Calculated properties

Crystal	Symmetry	Case	Functional	Remark	Change in relaxed work of separation per He atom (bulk-to-surface segregation energy, negative if embrittling) [eV]	Relaxed (W_sep − W_sep,pure)/W_sep,pure [%]	Griffith work of fracture after relaxation (both fracture surfaces together) [J/m²]
Cu	Fm-3m	cleavage through a sheet of interstitial He in the (111) plane, 4.52 He per nm² or 1 per 4 primitive cells of the plane, neutral cell, cut between atomic planes 2.06 Å apart	r2SCAN+rVV10 on r2SCAN geometries	not checked against measurements; the guests' form in the crystal is probably only metastable	-4.24	-82.5	0.652